Computed values

Calculations on ZrTa2C3 (Immm, #71) with GGA-PBE yield a formation energy of -0.78 eV/atom.
Calculations on Sb4Se3Te3 (Cm, #8) with PBE+D3(BJ) (remark: doubtful: the gap is so narrow that the bands may be crossed or inverted) yield a calculated band gap of 0.07 eV. In experiments on Sb2Se1.5Te1.5 (alloy), the optical gap is 0.09 eV (optical properties).